PBEsol+SOC predicts that a Nd-on-Ce substitution (Nd_Ce) (21-fold site) in CeNiB4 (space group I4/mmm, No. 139) (1/4 substitution) has a DOS near EF (about ±0.4 eV) of 0.975 states/eV per atom, a total spin moment ms of the cell of 3.37 μB, a largest local magnetic moment (spin contribution) of 2.817 μB and a magnitude of the largest atomic orbital magnetic moment of 2.039 μB.
PBEsol predicts that SnZnGe2O6 (space group R3, No. 146) has a DOS near EF (about ±0.4 eV) of 0.131 states/eV per atom.
mBEEF predicts that substitutional Hg (Hg_Al) in hcp Al (space group P6_3/mmc, No. 194) (1/48 substitution) has a DOS near EF (about ±0.4 eV) of 0.419 states/eV per atom.
SCAN+rVV10 predicts that TiTaIr2Co4 (space group P4mm, No. 99) has a DOS near EF (about ±0.4 eV) of 0.788 states/eV per atom.
PBEsol predicts that a neutral Ti monovacancy (V_Ti) in TiMo5Pt2 (space group P-4m2, No. 115) (32 atoms per supercell) has a DOS near EF (about ±0.4 eV) of 0.991 states/eV per atom.
HSE06 gives Mg substituting for Sn in A15 V3Sn (space group Pm-3n) (1 in 8) a DOS near EF (about ±0.4 eV) of 0.930 states/eV per atom.
HSEsol predicts that Ta substituting for Zr (site 1 of 2) in HfZrMoN3 (space group P-6m2) (1 in 8) has a DOS near EF (about ±0.4 eV) of 0.392 states/eV per atom.
HSE06 gives a neutral Cu-on-Mg antisite defect (Cu_Mg) in MgSc4Ir2Cu (space group R-3m, No. 166) (32 atoms per supercell) a DOS near EF (about ±0.4 eV) of 0.517 states/eV per atom.
r2SCAN gives Zr3TiMoC5 (space group Cm, No. 8) a DOS near EF (about ±0.4 eV) of 0.223 states/eV per atom.
PBEsol predicts that Nb11ReAl4 (space group Cc, No. 9) (distant pair) has a DOS near EF (about ±0.4 eV) of 1.109 states/eV per atom.
PBEsol gives a neutral Y-on-Cu antisite defect (Y_Cu) in YNiCuZn (space group R3m, No. 160) (32 atoms per supercell) a DOS near EF (about ±0.4 eV) of 0.625 states/eV per atom.
r2SCAN predicts that Zr4TiPt (space group Amm2, No. 38) has a DOS near EF (about ±0.4 eV) of 1.107 states/eV per atom and a mixing enthalpy with respect to Cmmm Ti5Pt and Cmmm Zr5Pt of 20.55 meV per atom.
HSE06 gives Ca2Zn2In (space group P4/mbm, No. 127) a DOS near EF (about ±0.4 eV) of 0.469 states/eV per atom.
PBEsol predicts that a W-on-Cr substitution (W_Cr) in β-Cr2N (space group P-31m, No. 162) (1/18 substitution) has a DOS near EF (about ±0.4 eV) of 1.025 states/eV per atom.
MS1 gives a neutral Ag monovacancy (V_Ag) (10-fold site) in SrAg8Ga4 (space group C2/m, No. 12) (26 atoms per supercell) a DOS near EF (about ±0.4 eV) of 0.315 states/eV per atom.
HISS predicts that PtZn3 (space group Pm-3m) has a DOS near EF (about ±0.4 eV) of 0.224 states/eV per atom.
LDA (VWN) gives P substituting for S (site 1 of 3) in MoReS3Te (space group Pm) (8.33% P) (remark: doubtful: the cells may differ in a second way, such as a distortion that only some of them made, so their differences needn't come from the stated change) a DOS near EF (about ±0.4 eV) of 0.384 states/eV per atom.
r2SCAN predicts that La6In2C (space group Fm-3m, No. 225) has a DOS near EF (about ±0.4 eV) of 0.919 states/eV per atom.
HSE06 predicts that a Ga-on-B substitution (Ga_B) (site 1 of 3) in hP12-WB2 (space group P6_3/mmc, No. 194) (doped with 3.12% gallium) has a DOS near EF (about ±0.4 eV) of 0.220 states/eV per atom.
LDA predicts that a neutral Zr-on-Nb antisite defect (Zr_Nb) (site 1 of 2) in ZrNb3N4 (space group P-6m2, No. 187) (32 atoms per supercell) has a DOS near EF (about ±0.4 eV) of 0.282 states/eV per atom.
WC predicts that Zn2Ga2Al3 (space group P-1, No. 2) has a DOS near EF (about ±0.4 eV) of 0.369 states/eV per atom.
HISS gives TaNb4Ga3 (space group C2/c, No. 15) a DOS near EF (about ±0.4 eV) of 0.434 states/eV per atom.
HSE03 predicts that Lu5Tl3 (space group P63/mcm) has a DOS near EF (about ±0.4 eV) of 0.763 states/eV per atom.
HSE06 predicts that Ga8N3P3Sb2 (space group P1, No. 1) has a DOS near EF (about ±0.4 eV) of 0.067 states/eV per atom.
PBEsol predicts that a neutral Zn-on-Si antisite in LaZn3Si (space group I4mm) (25-atom cell) has a DOS near EF (about ±0.4 eV) of 0.367 states/eV per atom.
PBEsol gives a neutral Ni monovacancy (V_Ni) (13-fold site) in Ni6BSi2 (space group P31m, No. 157) (27 atoms per supercell) a DOS near EF (about ±0.4 eV) of 0.483 states/eV per atom.
HISS predicts that W substituting for Ti in HfTiCu2Ge4 (space group P4mm) (1 in 4) has a DOS near EF (about ±0.4 eV) of 0.215 states/eV per atom.
SG4 predicts that Mo3Ge2Si4 (space group I4/mmm, No. 139) has a DOS near EF (about ±0.4 eV) of 0.164 states/eV per atom, a G_VRH of 178.9 GPa, a VRH-averaged elastic modulus E of 418.0 GPa, a second-order elastic constant C11 of 396.3 GPa, a second-order elastic constant C12 of 121.3 GPa and a second-order elastic constant C13 of 94.80 GPa.
PBEsol gives a Zr-on-Ta substitution (Zr_Ta) in C15 TaV2 (1/8 substitution) a DOS near EF (about ±0.4 eV) of 1.338 states/eV per atom.
r2SCAN gives Ti5MnIr6 (space group P2/m, No. 10) (remark: not the ground state) a DOS near EF (about ±0.4 eV) of 0.626 states/eV per atom, a spin polarization near EF of -12.03 % and a largest local magnetic moment (spin contribution) of 3.981 μB.
PBEsol gives MnAu14Ge (space group Amm2, No. 38) a DOS near EF (about ±0.4 eV) of 0.378 states/eV per atom, a spin polarization near EF of -11.28 % and a largest local magnetic moment (spin contribution) of 4.027 μB.
EV93 predicts that Ca4Pd2CuAgP4 (space group Imm2) has a DOS near EF (about ±0.4 eV) of 0.266 states/eV per atom.